r2SCAN with HSE06 band edges run on bixbyite scandium(III) oxide, scandium-site germanium (Ge_Sc), lattice site of multiplicity 8 and Wyckoff letter a, bonded to 6 O, bond lengths averaging 2.12 Å (remark: this method missed its lab check) finished: most positive stable charge = 1 e, minimum stable charge state = -1 e
a collision-limit estimate on ωB97M-V//PBE0-D3(BJ) run on gas-phase reaction [Ga(NEt2)3]2 → 2 Ga(NEt2)3 (remark: not checked against measurements) finished: log10 of the upper-bound first-order rate constant (s⁻¹) in the high-pressure limit at 200 °C = 5.2, log10 of the upper-bound first-order rate constant (s⁻¹) in the high-pressure limit at 300 °C = 8.1, log10 of the upper-bound first-order rate constant (s⁻¹) in the high-pressure limit at 400 °C = 10.0
HSE06 on r2SCAN+rVV10 geometries run on Dy-doped antipolar orthorhombic Pbca ZrO2 with 18.8% Dy on the cation sites and 4.69% charge-compensating O vacancies on the O sites, fully relaxed, single Zr26Dy6O61 SQS (remark: not checked against measurements; the polar phase is strongly distorted; a more distorted form of the stress-free polar phase is lower; the antipolar phase is strongly distorted; a more distorted form of the stress-free antipolar phase is lower) finished: relative energy with respect to the ferroelectric Pca2_1 phase = -8.9 meV per formula unit
ωB97M-V//PBE0-D3(BJ) run on gas-phase reaction BH3 + HF → BH2F + H2 finished: ΔrH(298 K) = -136.0 kJ mol⁻¹, Gibbs free energy of reaction at 298 K and 1 bar = -133 kJ mol⁻¹, Gibbs free energy of reaction at 500 K and 1 bar = -132 kJ mol⁻¹, Gibbs free energy of reaction at 700 K and 1 bar = -130 kJ mol⁻¹